DFT results

GeBiSe₃ (space group R-3)
functional: HSE06+D3(BJ)
formation enthalpy: -0.4 eV per atom

cesium niobium chloride (CsNbCl₆) (space group R-3m)
functional: r2SCAN+D3(BJ)
remark: without LO-TO splitting
maximum zone-center phonon frequency (no LO-TO splitting): 373 cm^-1

Mg₂SeTe (space group P4/mmm)
functional: DFT (PBEsol)
compression modulus: 57 GPa

ZrHfN2 (space group R-3m), on the lattice of YHfN2
functional: DFT (r2SCAN)
average DOS within approximately ±0.2 eV of the Fermi level: 0.336 states/eV per atom
mean Fermi velocity ⟨vF⟩: 7.461 10⁵ m/s
direction-averaged Drude plasma frequency: 6.830 eV
ħω_p,ab: 7.235 eV
orientation-averaged ρλ product: 9.193 10⁻¹⁶ Ω m²
resistivity–mean free path product in the basal plane: 8.456 10⁻¹⁶ Ω m²

CuSnAsTe (space group R3m)
functional: DFT (r2SCAN)
crystallographic density Dx: 5.879 g/cm3
mean distance to the closest neighbouring atom: 2.499 angstrom
lattice parameter along the a axis: 4.257 angstrom
c: 20.78 angstrom
average nearest-neighbor distance at the 4-coordinate Sn site: 2.720 angstrom

V2GeSi3 (space group Amm2)
functional: DFT (LDA)
average DOS within approximately ±0.2 eV of the Fermi level: 0.423 states/eV per atom

Y₂Ni₂Sn intermetallic (space group Immm)
functional: AM05
average volume per atom: 19 A^3/atom

CsNa₂Au₃Bi₂ intermetallic (space group R-3m)
functional: HISS+SOC
remark: doubtful: the gap is so narrow that the bands may be crossed or inverted
computed electronic band gap: 0.0 eV

In₃AlAs₂Bi₂ (space group Fmm2)
functional: DFT (LDA)
computed electronic band gap: 0.0 eV

LaYAuZn intermetallic (space group F-43m)
functional: AM05
formation enthalpy: -0.4 eV per atom

W₄Ag intermetallic (space group I4/mmm)
functional: MACE-MPA-0 (machine-learned potential)
elastic constant C44: 85.72 GPa
Poisson's ratio (Hill): 0.340
longitudinal sound velocity vl (polycrystalline): 4.378 km s⁻¹
polycrystalline transverse sound velocity: 2.157 km s⁻¹
θD^el: 284.0 K

Zn₃S₂Se (space group R3m), biaxial ε∥ = +3%, (0001) plane
functional: DSH
computed electronic band gap: 3.2 eV

Co (space group Pm-3n)
functional: DFT (PBEsol)
average DOS within approximately ±0.2 eV of the Fermi level: 1.160 states/eV per atom
near-EF spin polarization: -75.19 %
maximum site-projected spin moment: 1.746 μB
measured: Co (phase not stated): ordered moment = 1.71 μB (for Co, spin moment, 3d plus 4s, neutron diffraction)

TlScLi₂S₂Se₂ (space group P1), -0.75% strain applied along the [010] axis
functional: hybrid DFT (HSE06)
computed smallest valence-to-conduction band gap at the same k-point: 2.864 eV
total energy per atom referenced to zero strain: 0.090 meV per atom
σ (uniaxial, tension positive): -0.149 GPa

CrLi₂OCl₅ (space group Cm)
functional: PET-OMat-S (machine-learned potential)
wavenumber of the lowest-lying optical phonon at the Brillouin zone centre (negative if imaginary): 39.86 cm^-1

SnRhNb half-Heusler
functional: PBEsol on HSE06 bands + SOC
one-third of the trace of the electron mobility tensor at room temperature: 713.8 cm² V⁻¹ s⁻¹
direction-averaged hole drift mobility at room temperature: 177.0 cm² V⁻¹ s⁻¹

BaMgBiH (space group P3m1)
functional: DFT (PBEsol)
elastic constant C13: 19.22 GPa
elastic constant C33: 33.49 GPa
elastic constant C44: 28.68 GPa
Poisson's ratio (Hill): 0.212
longitudinal sound velocity vl (polycrystalline): 3.273 km s⁻¹
polycrystalline transverse sound velocity: 1.979 km s⁻¹

Ir₂SiGe₃ (space group Pm)
functional: DFT (PBEsol)
compression modulus: 159 GPa

NbTiGe (space group I4/mmm), on the lattice of NbNiGe
functional: hybrid DFT (HSE06)
average DOS within approximately ±0.2 eV of the Fermi level: 0.560 states/eV per atom

SrNi2As2 (space group P-3m1)
functional: hybrid DFT (HSE06)
formation enthalpy: -0.6 eV per atom

HfSiC2 (space group P63mc), at 2.5 GPa
functional: DD-r2SCANH
computed smallest valence-to-conduction band gap at the same k-point: 1.831 eV

NaLiCdTiO4 (space group I-4), -1.5% biaxial strain in the (001) plane
functional: DFT (r2SCAN)
computed smallest valence-to-conduction band gap at the same k-point: 4.132 eV

WTlOBr4 (space group C2/m)
functional: hybrid DFT (HSE06)
computed electronic band gap: 0.0 eV

francium silver gallium fluoride (Fr₂AgGaF₆) (space group Fm-3m), biaxial ε∥ = +1.5%, (111) plane
functional: DFT (PBEsol)
remark: without LO-TO splitting
maximum zone-center phonon frequency (no LO-TO splitting): 477 cm^-1

CuPtF6 (space group R-3), +2% uniaxial strain along [0001]
functional: DFT (PBEsol)
average DOS within approximately ±0.2 eV of the Fermi level: 0.680 states/eV per atom
near-EF spin polarization: -99.85 %
maximum site-projected spin moment: 0.658 μB
total energy per atom referenced to zero strain: 0.745 meV per atom
σ (uniaxial, tension positive): 1.063 GPa

calcium magnesium silicide (CaMg₃Si₂) (space group Pn-3m)
functional: DFT (PBEsol)
compression modulus: 49 GPa

SnBi₃ intermetallic (space group R-3m)
functional: r2SCAN+rVV10
average DOS within approximately ±0.2 eV of the Fermi level: 0.485 states/eV per atom

tin selenide (SnSe₂) (space group Fdd2)
functional: DFT (r2SCAN)
max. Γ phonon freq. (computed cell): 247.1 cm^-1

1T-SnS₂, +2.4% strain applied along the [11-20] axis
functional: r2SCAN+D3(BJ)
total energy per atom referenced to zero strain: 4.703 meV per atom
σ (uniaxial, tension positive): 2.708 GPa

zirconium manganese cobalt germanide (ZrMnCoGe) (space group F-43m), biaxial ε∥ = +3%, (001) plane
functional: B3LYP+SOC
computed smallest valence-to-conduction band gap at the same k-point: 1.524 eV
total energy per atom referenced to zero strain: 25.82 meV per atom
avg. in-plane stress (+ = tension): 9.456 GPa

Pb₄S₃Te (space group R3m)
functional: PET-OMAD-S (machine-learned potential)
average volume per atom: 32 A^3/atom

SrYAl₃Ga intermetallic (space group R3m)
functional: hybrid DFT (HSE06)
compression modulus: 64 GPa